DFT results

ordered Sn<sub>0.25</sub>Si<sub>0.25</sub>Ge<sub>0.5</sub> [P3m1], (11-20)-oriented surface, H-passivated thin film, t = 8.3 Å | GGA-PBE | electron affinity 3.45 eV
TiMoN2 [P-6m2] | GGA-PBEsol | lowest optical phonon at the zone centre (negative if imaginary) 245.9 cm⁻¹
MgHgSi<sub>2</sub>S<sub>5</sub>O [P1] | GGA-PBEsol | hole mass (harmonic mean over directions) 0.697 m_e | energy of mixing from MgHgSi2O6 and MgHgSi2S6 in the R3 structure 85.25 meV/atom
PtNi<sub>3</sub>GeSi<sub>3</sub> [Pm], Pd<sub>Ni</sub> (next to 2 Ge, 4 Ni and 4 Si), x_Pd = 8.33% | r2SCAN meta-GGA | density of states within about 0.4 eV of the Fermi level 0.279 states/eV per atom
CoNiO<sub>3</sub> [R3c] | SevenNet-l3i5 (machine-learned potential) | bulk modulus 174 GPa
InGaAl2N4 [Cm], (010) surface, 6.5 Å film | r2SCAN meta-GGA | ionization energy 5.69 eV
ScAlO3 [Cm] | GGA-PBEsol | mean electron effective mass 1.90 m_e
GaAlWO<sub>6</sub> [P-42<sub>1</sub>m], (100)-oriented surface, t<sub>film</sub> = 6.9 Å | GGA-PBE | ionization energy 7.71 eV
InSbSTe<sub>2</sub> [R3m], Bi<sub>Te</sub> (6-fold site), 1 out of 14 | r²SCAN+D4 (remark: doubtful: it relaxed to a cell whose proportions differ from the given one's by over 8%) | substitution energy 0.57 eV
H-lanthanum orthoborate, (010)-oriented surface, t<sub>film</sub> = 5.1 Å | GGA-PBE | electron affinity 2.93 eV
In (indium metal), slab cut parallel to the (001) plane, roughly 7 Å in thickness, outermost In sites occupied by Fe | r2SCAN meta-GGA | work function 4.36 eV
InSn [C2/m], (010) surface, 6.6 Å film | optB88-vdW (remark: doubtful: it includes the strain energy of another functional's geometry) | surface energy 0.39 J/m2
Sn<sub>3</sub>GeS<sub>7</sub>Se [P3m1] | PET-OMAD-S+D3(BJ) (machine-learned potential) | volume 20.6 Å³/atom
InSb<sub>2</sub>Ga<sub>6</sub>Al<sub>3</sub>P<sub>12</sub> [C2] | PET-OMAD-S (machine-learned potential) | formation energy -0.24 eV/atom
YP (yttrium monophosphide) [Fm-3m] | GGA-PBEsol | lattice constant a 5.600 Å | density 4.533 g/cm³ | mean distance to the nearest neighbour 2.800 Å | shortest distance between two atoms 2.800 Å; vs experiment: a = 5.661 Å (NaCl type), density = 4.388 g/cm³ (X-ray)
ordered Al<sub>0.25</sub>In<sub>0.75</sub>Se [P1], two-dimensional (2D) nanosheet, 2 ML | PET-MAD-S 1.6+D3(BJ) (machine-learned potential) | cleavage energy 0.37 J/m2